Calculated properties

With harmonic transition-state theory on RPBE//rev-vdW-DF2, we obtain for the H-transfer step from adsorbed BHBr to the W(110) surface, BHBr* → BBr* + H* a decadic logarithm of the forward rate coefficient in s⁻¹ at 200 °C of 11.4, a decadic logarithm of the forward rate coefficient in s⁻¹ at 300 °C of 11.6, a decadic logarithm of the forward rate coefficient in s⁻¹ at 400 °C of 11.9 and a log10 of the reverse rate coefficient in s⁻¹ per surface site at 300 °C, for unit coverages of the reacting species of 9.3. Calculations on the surface reaction Al(CH3CH(CH2)CH3)3(ads) + CoCl2(ads) → Al(CH3CH(CH2)CH3)3Cl(ads) + CoCl(ads) on Al/Co-terminated CoAl(110) with harmonic transition-state theory on r2SCAN+rVV10//rev-vdW-DF2 (remark: the same calculation in rev-vdW-DF2 missed its lab check on barriers; the energy of spin polarization is rev-vdW-DF2's; the program warned about an electronic state; may be too high, as its change with spin is borrowed; only an estimate, as no saddle converged; the slab's lower magnetic state isn't used) yield a log10 of the forward rate coefficient in s⁻¹ per surface site at 200 °C, for unit coverages of the reactants of 10.5, a log10 of the forward rate coefficient in s⁻¹ per surface site at 300 °C, for unit coverages of the reactants of 10.8, a log10 of the forward rate coefficient in s⁻¹ per surface site at 400 °C, for unit coverages of the reactants of 11.0 and a log10 of the reverse rate coefficient in s⁻¹ per surface site at 300 °C, for unit coverages of the reacting species of 12.7. Calculations on the H-transfer step from adsorbed CHCCHC to the Ru(10-15) surface, CHCCHC* → CCHCC* + H* with harmonic transition-state theory on r2SCAN+rVV10//rev-vdW-DF2 (remark: the same calculation in rev-vdW-DF2 missed its lab check on barriers) yield a decadic logarithm of the forward rate coefficient in s⁻¹ at 200 °C of 6.8, a decadic logarithm of the forward rate coefficient in s⁻¹ at 300 °C of 8.0, a decadic logarithm of the forward rate coefficient in s⁻¹ at 400 °C of 8.9 and a log10 of the reverse rate coefficient in s⁻¹ per surface site at 300 °C, for unit coverages of the reacting species of 5.4. Calculations on the reaction SiH3Cl* → SiH3* + Cl* on Ni/Si-terminated NiSi(111) with harmonic transition-state theory on rev-vdW-DF2 (remark: this method missed its lab check on barriers; a lower path, on which other bonds change too, may exist) yield a decadic logarithm of the forward rate coefficient in s⁻¹ at 200 °C of 6.8, a decadic logarithm of the forward rate coefficient in s⁻¹ at 300 °C of 7.7, a decadic logarithm of the forward rate coefficient in s⁻¹ at 400 °C of 8.3, a log10 of the reverse rate coefficient in s⁻¹ per surface site at 300 °C, for unit coverages of the reacting species of -3.4 and a reactive sticking coefficient at 300 °C (log10) of -4.4. With harmonic transition-state theory on r2SCAN+rVV10//rev-vdW-DF2, we obtain for the splitting of adsorbed SiF into fluorine and silicon adatoms on the IrSi(011) face terminated by its silicon layer (axes chosen so that b < a < c) (remark: the same calculation in rev-vdW-DF2 missed its lab check on barriers) a decadic logarithm of the forward rate coefficient in s⁻¹ at 200 °C of 4.8, a decadic logarithm of the forward rate coefficient in s⁻¹ at 300 °C of 6.2, a decadic logarithm of the forward rate coefficient in s⁻¹ at 400 °C of 7.2 and a log10 of the reverse rate coefficient in s⁻¹ per surface site at 300 °C, for unit coverages of the reacting species of 4.2. Calculations on SiHF(ads) → SiH(ads) + F(ads) on Si-terminated PtSi(011) (axes b < a < c) with harmonic transition-state theory on RPBE//rev-vdW-DF2 yield a decadic logarithm of the forward rate coefficient in s⁻¹ at 200 °C of 4.4, a decadic logarithm of the forward rate coefficient in s⁻¹ at 300 °C of 5.8, a decadic logarithm of the forward rate coefficient in s⁻¹ at 400 °C of 6.8 and a log10 of the reverse rate coefficient in s⁻¹ per surface site at 300 °C, for unit coverages of the reacting species of 2.7. Calculations on Al–I bond scission in AlI* to give Al* and I* on Al-terminated Al3Ti(110) with harmonic transition-state theory on optB88-vdW//rev-vdW-DF2 (remark: the same calculation in rev-vdW-DF2 missed its lab check on barriers) yield a decadic logarithm of the forward rate coefficient in s⁻¹ at 200 °C of 6.9, a decadic logarithm of the forward rate coefficient in s⁻¹ at 300 °C of 7.9, a decadic logarithm of the forward rate coefficient in s⁻¹ at 400 °C of 8.5, a log10 of the reverse rate coefficient in s⁻¹ per surface site at 300 °C, for unit coverages of the reacting species of 9.0 and a reactive sticking coefficient at 300 °C (log10) of 0.0. Calculations on the reaction CH2NC* → CH2* + CN* on Al/Ir-terminated IrAl(110) with harmonic transition-state theory on RPBE//rev-vdW-DF2 yield a decadic logarithm of the forward rate coefficient in s⁻¹ at 200 °C of 9.5, a decadic logarithm of the forward rate coefficient in s⁻¹ at 300 °C of 10.2, a decadic logarithm of the forward rate coefficient in s⁻¹ at 400 °C of 10.7 and a log10 of the reverse rate coefficient in s⁻¹ per surface site at 300 °C, for unit coverages of the reacting species of 9.8. With harmonic transition-state theory on RPBE//rev-vdW-DF2, we obtain for the elementary step CH3CCCCH3* → CH3CCCCH2* + H* at the Al/Rh-terminated (110) surface of RhAl a decadic logarithm of the forward rate coefficient in s⁻¹ at 200 °C of 4.2, a decadic logarithm of the forward rate coefficient in s⁻¹ at 300 °C of 5.7, a decadic logarithm of the forward rate coefficient in s⁻¹ at 400 °C of 6.7 and a log10 of the reverse rate coefficient in s⁻¹ per surface site at 300 °C, for unit coverages of the reacting species of 3.6. Calculations on *CH3CHC → *CH2CHC + *H on theta-CuAl2(001) (Al-terminated) with harmonic transition-state theory on RPBE//rev-vdW-DF2 yield a decadic logarithm of the forward rate coefficient in s⁻¹ at 200 °C of 3.1, a decadic logarithm of the forward rate coefficient in s⁻¹ at 300 °C of 4.8, a decadic logarithm of the forward rate coefficient in s⁻¹ at 400 °C of 6.0 and a log10 of the reverse rate coefficient in s⁻¹ per surface site at 300 °C, for unit coverages of the reacting species of 6.5. With harmonic transition-state theory on r2SCAN+rVV10//rev-vdW-DF2, we obtain for the reaction BBB* → B2* + B* on Si-terminated tetragonal WSi2(112) (remark: the same calculation in rev-vdW-DF2 missed its lab check on barriers; the surface itself rearranges; a lower path, on which other bonds change too, may exist; only an estimate, as no saddle converged) a decadic logarithm of the forward rate coefficient in s⁻¹ at 200 °C of 0.3, a decadic logarithm of the forward rate coefficient in s⁻¹ at 300 °C of 2.5 and a decadic logarithm of the forward rate coefficient in s⁻¹ at 400 °C of 4.0. With harmonic transition-state theory on RPBE//rev-vdW-DF2, we obtain for the RhCl(CO)2* + B* → Rh(CO)2* + BCl* step on the (111) surface of Rh a log10 of the forward rate coefficient in s⁻¹ per surface site at 200 °C, for unit coverages of the reactants of 10.6, a log10 of the forward rate coefficient in s⁻¹ per surface site at 300 °C, for unit coverages of the reactants of 10.9, a log10 of the forward rate coefficient in s⁻¹ per surface site at 400 °C, for unit coverages of the reactants of 11.2 and a log10 of the reverse rate coefficient in s⁻¹ per surface site at 300 °C, for unit coverages of the reacting species of 4.9. With harmonic transition-state theory on rev-vdW-DF2, we obtain for the dissociation of adsorbed BCl into adsorbed B and Cl on Mo(110) (remark: this method missed its lab check on barriers) a decadic logarithm of the forward rate coefficient in s⁻¹ at 200 °C of 8.1, a decadic logarithm of the forward rate coefficient in s⁻¹ at 300 °C of 8.8, a decadic logarithm of the forward rate coefficient in s⁻¹ at 400 °C of 9.2 and a log10 of the reverse rate coefficient in s⁻¹ per surface site at 300 °C, for unit coverages of the reacting species of 3.5. Calculations on scission of surface-bound CHCHCC into surface-bound CHCC and CH on Cu(111) with harmonic transition-state theory on optB88-vdW//rev-vdW-DF2 (remark: the same calculation in rev-vdW-DF2 missed its lab check on barriers) yield a decadic logarithm of the forward rate coefficient in s⁻¹ at 200 °C of -7.6, a decadic logarithm of the forward rate coefficient in s⁻¹ at 300 °C of -4.0, a decadic logarithm of the forward rate coefficient in s⁻¹ at 400 °C of -1.5 and a log10 of the reverse rate coefficient in s⁻¹ per surface site at 300 °C, for unit coverages of the reacting species of 9.6. With harmonic transition-state theory on rev-vdW-DF2, we obtain for the MoONCl(a) + H(a) → MoON(a) + HCl(a) step on a β-Mo2N(001) slab with both Mo and N in the terminating layer (remark: this method missed its lab check on barriers; only an estimate, as no saddle converged) a log10 of the forward rate coefficient in s⁻¹ per surface site at 200 °C, for unit coverages of the reactants of -13.9, a log10 of the forward rate coefficient in s⁻¹ per surface site at 300 °C, for unit coverages of the reactants of -9.2, a log10 of the forward rate coefficient in s⁻¹ per surface site at 400 °C, for unit coverages of the reactants of -5.8 and a log10 of the reverse rate coefficient in s⁻¹ per surface site at 300 °C, for unit coverages of the reacting species of 10.6. With harmonic transition-state theory on optB88-vdW//rev-vdW-DF2, we obtain for TiBr4* → TiBr3* + Br* on Si-terminated C54-TiSi2(111) with 17.6 Ti/nm² preadsorbed (slab area 1.36 × 10⁻¹⁴ cm² per cell) (remark: the same calculation in rev-vdW-DF2 missed its lab check on clean surfaces' barriers; the program warned about an electronic state; it may split as it lands; may be too fast, as any rise to the separated fragments isn't counted) a decadic logarithm of the forward rate coefficient in s⁻¹ at 200 °C of 11.6, a decadic logarithm of the forward rate coefficient in s⁻¹ at 300 °C of 11.8 and a decadic logarithm of the forward rate coefficient in s⁻¹ at 400 °C of 11.9. Calculations on bond scission in CH3CH2CH2* yielding CH3CHCH2* + H* on hexagonal MoSi2(10-11) terminated by Si atoms with harmonic transition-state theory on RPBE//rev-vdW-DF2 (remark: the surface itself rearranges; the barrier may be too low, as DFT didn't follow the whole path) yield a decadic logarithm of the forward rate coefficient in s⁻¹ at 200 °C of -3.1, a decadic logarithm of the forward rate coefficient in s⁻¹ at 300 °C of -0.4, a decadic logarithm of the forward rate coefficient in s⁻¹ at 400 °C of 1.5 and a log10 of the reverse rate coefficient in s⁻¹ per surface site at 300 °C, for unit coverages of the reacting species of -1.2. Calculations on splitting of chemisorbed AlClI2 into adsorbed AlI2 and a chlorine adatom on Al-terminated Al3Ta(110) with harmonic transition-state theory on optB88-vdW//rev-vdW-DF2 (remark: the same calculation in rev-vdW-DF2 missed its lab check on barriers; no saddle was found on the path) yield a decadic logarithm of the forward rate coefficient in s⁻¹ at 200 °C of 9.2, a decadic logarithm of the forward rate coefficient in s⁻¹ at 300 °C of 10.0, a decadic logarithm of the forward rate coefficient in s⁻¹ at 400 °C of 10.6, a log10 of the reverse rate coefficient in s⁻¹ per surface site at 300 °C, for unit coverages of the reacting species of 13.1 and a reactive sticking coefficient at 300 °C (log10) of 0.0. With harmonic transition-state theory on r2SCAN+rVV10//rev-vdW-DF2, we obtain for CH3CH(CH2)CH3 transfer from Al(CH3CH(CH2)CH3)3Cl* to ScCl2* forming Al(CH3CH(CH2)CH3)2Cl* and Sc(CH3CH(CH2)CH3)Cl2* on Al/Sc-terminated Al3Sc(111) (remark: the same calculation in rev-vdW-DF2 missed its lab check on barriers; the saddle is only one stage's, and another may be higher; DFT didn't follow the whole path) a log10 of the forward rate coefficient in s⁻¹ per surface site at 200 °C, for unit coverages of the reactants of 9.3, a log10 of the forward rate coefficient in s⁻¹ per surface site at 300 °C, for unit coverages of the reactants of 10.0, a log10 of the forward rate coefficient in s⁻¹ per surface site at 400 °C, for unit coverages of the reactants of 10.4 and a log10 of the reverse rate coefficient in s⁻¹ per surface site at 300 °C, for unit coverages of the reacting species of 1.0. With harmonic transition-state theory on r2SCAN+rVV10//rev-vdW-DF2, we obtain for the reaction MoOBr3* → MoOBr2* + Br* on Si-terminated Mo3Si(110) (remark: the same calculation in rev-vdW-DF2 missed its lab check on barriers; no saddle, as the path falls straight to the products) a decadic logarithm of the forward rate coefficient in s⁻¹ at 200 °C of 12.4, a decadic logarithm of the forward rate coefficient in s⁻¹ at 300 °C of 12.5, a decadic logarithm of the forward rate coefficient in s⁻¹ at 400 °C of 12.6 and a log10 of the reverse rate coefficient in s⁻¹ per surface site at 300 °C, for unit coverages of the reacting species of 10.0. With harmonic transition-state theory on rev-vdW-DF2, we obtain for the reaction Ru(C6H6)* → Ru* + C6H6* on Ru/Si-terminated CsCl-type RuSi(110) (remark: this method missed its lab check on barriers; only an estimate, as no saddle converged) a decadic logarithm of the forward rate coefficient in s⁻¹ at 200 °C of -6.4, a decadic logarithm of the forward rate coefficient in s⁻¹ at 300 °C of -2.9, a decadic logarithm of the forward rate coefficient in s⁻¹ at 400 °C of -0.5 and a log10 of the reverse rate coefficient in s⁻¹ per surface site at 300 °C, for unit coverages of the reacting species of 11.7. With harmonic transition-state theory on optB88-vdW//rev-vdW-DF2, we obtain for the formation of Ta(NH2)F4* and HF* from Ta(NH2)F5* and H* on the nitrogen-terminated (10-11) facet of ε-TaN (remark: the same calculation in rev-vdW-DF2 missed its lab check on barriers; a bond is so stretched that an adsorbate may be little more than its pieces; freeing the products takes more than this barrier; the barrier may be far too high, as the path may not begin at the reactant's lowest pose; the path may not begin at the reactant's pose; only an estimate, as no saddle converged; a reactant or product has no intact minimum) a log10 of the forward rate coefficient in s⁻¹ per surface site at 200 °C, for unit coverages of the reactants of -3.2, a log10 of the forward rate coefficient in s⁻¹ per surface site at 300 °C, for unit coverages of the reactants of -0.4 and a log10 of the forward rate coefficient in s⁻¹ per surface site at 400 °C, for unit coverages of the reactants of 1.6. With harmonic transition-state theory on rev-vdW-DF2, we obtain for the reaction Ti(N(CH3)2)2* + H* → Ti(N(CH3)2)* + HN(CH3)2* on Si/Ti-terminated Ti5Si3(0001) (remark: this method missed its lab check on barriers; the program warned about an electronic state; the saddle is only one stage's, and another may be higher; DFT didn't follow the whole path) a log10 of the forward rate coefficient in s⁻¹ per surface site at 200 °C, for unit coverages of the reactants of -9.4, a log10 of the forward rate coefficient in s⁻¹ per surface site at 300 °C, for unit coverages of the reactants of -5.3, a log10 of the forward rate coefficient in s⁻¹ per surface site at 400 °C, for unit coverages of the reactants of -2.4 and a log10 of the reverse rate coefficient in s⁻¹ per surface site at 300 °C, for unit coverages of the reacting species of 9.7. Calculations on the reaction Ir(CH2CHCHCH2)(Cp)* + O* → Ir(Cp)* + CH2CHCHCH2O* on Ir(211) with harmonic transition-state theory on r2SCAN+rVV10//rev-vdW-DF2 (remark: the same calculation in rev-vdW-DF2 missed its lab check on barriers; the barrier may be far too high, as the path may not begin at the reactant's lowest pose; only an estimate, as no saddle converged) yield a log10 of the forward rate coefficient in s⁻¹ per surface site at 200 °C, for unit coverages of the reactants of -11.8, a log10 of the forward rate coefficient in s⁻¹ per surface site at 300 °C, for unit coverages of the reactants of -7.1, a log10 of the forward rate coefficient in s⁻¹ per surface site at 400 °C, for unit coverages of the reactants of -3.9 and a log10 of the reverse rate coefficient in s⁻¹ per surface site at 300 °C, for unit coverages of the reacting species of -15.7.